Simulation summary

crystal, symmetry, method, result, experimental value
AlRh2Si2, "P-3m1, #164", r2SCAN, density ρ 6.69 g/cm3; decomposition energy ΔEd (compound minus competing phases) 86 meV/atom; E_coh per atom 5.48 eV per atom; electronic DOS g(EF) 0.25 per eV per atom, -
F12IP2Rb3, "R-3c, #167", r2SCAN+rVV10, density ρ 3.44 g/cm3; E_coh per atom 4.11 eV per atom, -
Ag2HgI4, "I-4, #82", r2SCAN+rVV10, density ρ 6.03 g/cm3; decomposition energy ΔEd (compound minus competing phases) 5 meV/atom; E_coh per atom 2.13 eV per atom, density = 6.02 g/cm³
AgTe2Y, "P-42_1m, #113", r2SCAN, density ρ 6.27 g/cm3; decomposition energy ΔEd (compound minus competing phases) 1 meV/atom; E_coh per atom 3.98 eV per atom, "density = 6.45 g/cm³ (tetragonal, AgGdTe2 type, X-ray)"
Cu3AuB4Se8, P-4, r2SCAN, density ρ 6.32 g/cm3; decomposition energy ΔEd (compound minus competing phases) 100 meV/atom; E_coh per atom 3.87 eV per atom, -
MnSb2O6, P-31m, r2SCAN+U, density ρ 5.96 g/cm3, -
GaGeLuO5, "Pbam, #55", r2SCAN, density ρ 7.72 g/cm3; decomposition energy ΔEd (compound minus competing phases) 3 meV/atom; E_coh per atom 5.75 eV per atom, -
Ba2CsLuS4, "Cmmm, #65", r2SCAN+rVV10, density ρ 4.91 g/cm3; decomposition energy ΔEd (compound minus competing phases) 47 meV/atom; E_coh per atom 5.01 eV per atom, -
Hf6PbSn, "Pm-3, #200", r2SCAN, density ρ 13.27 g/cm3; decomposition energy ΔEd (compound minus competing phases) 44 meV/atom; E_coh per atom 5.68 eV per atom; electronic DOS g(EF) 1.04 per eV per atom, -
Sc3AuBe3Si2, P-6, r2SCAN, density ρ 4.95 g/cm3; decomposition energy ΔEd (compound minus competing phases) 187 meV/atom; E_coh per atom 4.47 eV per atom; electronic DOS g(EF) 0.48 per eV per atom, -
Na2Ba2O, Ibam, HSE06, density ρ 2.52 g/cm3, -
Ba2BiInS5, "Cmc2_1, #36", r2SCAN+rVV10, density ρ 5.15 g/cm3; decomposition energy ΔEd (compound minus competing phases) -21 meV/atom; E_coh per atom 4.30 eV per atom, "density = 5.118 g/cm³ (single crystal, 293 K, X-ray density, single-crystal X-ray diffraction)"